Formula & Space group & Theory & Bulk modulus [GPa] \\
\hline
AuCuGa2Te4 & No. 121 & PET-OMAD-S+D3(BJ) (machine-learned potential) & 60 \\